Simulation summary

r2SCAN+rVV10 predicts that one NO molecule in non-crystalline TiSi2O6 (site of lowest insertion energy in one supercell, nearest atom of the unperturbed glass 2.58 Å from its center, tightest contact N–Ti 2.45 Å, thermal motion neglected) (remark: a learned potential made the glass; the search can miss sites where the gas takes an electron or reacts) has a Bader charge q_mol of the molecule of -0.01 e, a fraction of the free-molecule spin retained on the molecule of 0.92, a guest molecule bond length of 1.160 angstrom, a largest shift in position of a host atom of 0.14 angstrom and a strain energy E_strain of the host glass of 0.11 eV. r2SCAN+rVV10 gives one CO2 molecule in non-crystalline As2Se3 (site of lowest insertion energy in one supercell, nearest atom of the unperturbed glass 2.37 Å from its center, tightest contact O–As 2.97 Å, thermal motion neglected) (remark: a learned potential made the glass) a Bader charge q_mol of the molecule of -0.10 e, a maximum bond length in the molecule of 1.171 angstrom, a largest shift in position of a host atom of 0.92 angstrom and a strain energy E_strain of the host glass of 0.18 eV. r2SCAN+rVV10 gives one CH4 molecule in non-crystalline GeS2 (site of lowest insertion energy in one supercell, nearest atom of the unperturbed glass 3.13 Å from its center, tightest contact H–S 2.91 Å, thermal motion neglected) (remark: a learned potential made the glass) a Bader charge q_mol of the molecule of -0.01 e, a maximum bond length in the molecule of 1.093 angstrom, a largest shift in position of a host atom of 0.20 angstrom and a strain energy E_strain of the host glass of 0.03 eV. r2SCAN+rVV10 gives one H2O molecule in non-crystalline GeSe (site of lowest insertion energy in one supercell, nearest atom of the unperturbed glass 1.11 Å from its center, tightest contact O–Ge 2.00 Å, thermal motion neglected) (remark: a learned potential made the glass) a Bader charge q_mol of the molecule of -0.02 e, a maximum bond length in the molecule of 1.012 angstrom, a largest shift in position of a host atom of 1.02 angstrom, a strain energy E_strain of the host glass of 0.70 eV and a residual strain energy E_strain after removing the gas of 0.39 eV.